compound	space group	theory	remark	result
hexagonal sodium bismuthide	#194	r2SCAN+rVV10 shifted to the HSE06 gap	-	calculated absorption onset energy minus bandgap 0.17 eV; direct absorption edge (α = 10 μm⁻¹) 1.88 eV; α_dir(589 nm) 26 per μm; limiting efficiency of a 0.5-micrometre-thick solar cell based on the direct absorption spectrum 3.0 %
orthorhombic SbSnV	#70	DFT (r2SCAN)	-	E_f -0.04 eV/atom
Mg8Pd2In	C2/m	DFT (r2SCAN)	-	plasma frequency 5.28 eV; root-mean-square Fermi velocity 8.22 ×10⁵ m/s; interconnect figure of merit ρλ 15.6 ×10⁻¹⁶ Ω m²; ωp,min 4.89 eV; maximum Drude plasma frequency 5.81 eV; ρ × λ (best axis) 13.6 ×10⁻¹⁶ Ω m²
orthorhombic Al5CaCu3	#63	DFT (r2SCAN)	-	plasma frequency 4.40 eV; root-mean-square Fermi velocity 6.55 ×10⁵ m/s; interconnect figure of merit ρλ 17.5 ×10⁻¹⁶ Ω m²; ωp,min 3.65 eV; maximum Drude plasma frequency 5.12 eV; ρ × λ (best axis) 13.4 ×10⁻¹⁶ Ω m²
Y2PdO4	Pbca	r2SCAN shifted to the HSE06 gap	-	n (E ∥ a, λ = 589 nm) 2.74; b-axis refractive index at 589 nm 2.78; n (E ∥ c, λ = 589 nm) 2.05
monoclinic Ga2STe2	#9	hybrid DFT (HSE06)	-	calculated direct gap Eg^dir 1.08 eV; calculated SOC-corrected band gap 1.03 eV; calculated lowest direct energy gap with spin–orbit effects 1.03 eV
monoclinic FeMn2	#15	DFT (r2SCAN)	metallic, and in good metals electrons carry most of the heat	bulk-to-shear modulus ratio 1.32; longitudinal elastic wave velocity (vl) 4.95 km s⁻¹; transverse wave speed cT 3.04 km s⁻¹; average acoustic velocity 3.36 km s⁻¹; Debye temperature θD 426 K; κ_min 1.1 W/(m K)
tetragonal GeTeTh	#139	r2SCAN+rVV10	-	mean net atomic charge of Th from Bader analysis 1.84 e; mean net atomic charge of Ge from Bader analysis -0.79 e; mean net atomic charge of Te from Bader analysis -1.05 e
tetragonal BeCl5K3	#140	hybrid DFT (HSE06)	-	calculated direct gap Eg^dir 6.85 eV; calculated SOC-corrected band gap 6.68 eV
Rb2MoOBr5	I4mm	r2SCAN+U+rVV10	-	largest sphere-integrated spin magnetic moment 0.43 Bohr magnetons
MgZr5Zn3	P63/mcm	DFT (r2SCAN)	-	EFG Vzz (Mg) 0.01 ×10²¹ V/m²; EFG Vzz (Zn) 1.51 ×10²¹ V/m²; Zn-site field-gradient asymmetry parameter 0.00; absolute value of the nuclear quadrupole coupling constant of zinc 4.46 MHz; highest zero-field quadrupole resonance frequency of the Zn nuclei 1.34 MHz
cubic Mg6NPSb2	#225	DFT (r2SCAN)	-	ΔE_hull 65 meV per atom; cohesive energy per atom 3.00 eV/atom; crystallographic density Dx 3.73 g cm⁻³; spin-orbit-corrected formation energy per atom -0.648 eV/atom
MgAg2Al	P4/mmm	DFT (r2SCAN)	-	resistivity–mean free path product along the worst axis 13.2 ×10⁻¹⁶ Ω m²
BaPd3AsP	Cmcm	DFT (r2SCAN)	-	resistivity–mean free path product along the worst axis 42.5 ×10⁻¹⁶ Ω m²
tetragonal Cu2Si2Zr	#139	DFT (r2SCAN)	-	E_f -0.50 eV/atom
tetragonal Ba7Bi3O2	#139	r2SCAN+rVV10	-	O 2p electron count per atom (filled states) 5.3; DOS-weighted average of E − EF over occupied O 2p states -4.35 eV
tetragonal Cu2Ga2Y	#129	DFT (r2SCAN)	-	modulus of rigidity 41.3 GPa; modulus of elasticity 109 GPa; Poisson's ratio (μ) 0.33; crystallographic density Dx 7.03 g cm⁻³; inverse volume compressibility 105 GPa; universal elastic anisotropy index 0.53
Sr2Ni4InGe3	P-4m2	DFT (r2SCAN)	-	resistivity–mean free path product along the worst axis 21.7 ×10⁻¹⁶ Ω m²
Ba2AgAs3	Fmmm	r2SCAN+rVV10	-	mean net atomic charge of Ba from Bader analysis 1.33 e; mean net atomic charge of Ag from Bader analysis -0.29 e; mean net atomic charge of As from Bader analysis -0.79 e
tetragonal Ga2Pd9Sn	#123	DFT (r2SCAN)	-	E_f -0.46 eV/atom
Cs3TeF	Pm-3m	r2SCAN+rVV10	-	me* 0.45 m_e
monoclinic BaGa2Ge2O8	#14	DFT (r2SCAN)	-	mean atoms-in-molecules (AIM) basin volume for Ba 25.7 Å^3; mean atoms-in-molecules (AIM) basin volume for Ga 9.0 Å^3; mean atoms-in-molecules (AIM) basin volume for Ge 8.1 Å^3; mean atoms-in-molecules (AIM) basin volume for O 17.7 Å^3
monoclinic sulfur trioxide	#14	r2SCAN+rVV10	-	pressure coefficient of the band gap dE_g/dP -11.2 meV/GPa; calculated bandgap volume deformation potential αV 0.17 eV; calculated change in the smallest direct energy gap per unit volumetric strain -0.24 eV; inverse volume compressibility 15.6 GPa
cubic AlScYZn	#216	DFT (r2SCAN)	-	Y-4d N(EF) per eV per Y atom 0.83; Sc-3d N(EF) per eV per Sc atom 1.06; Zn-3d N(EF) per eV per Zn atom 0.014; Al-3p N(EF) per eV per Al atom 0.091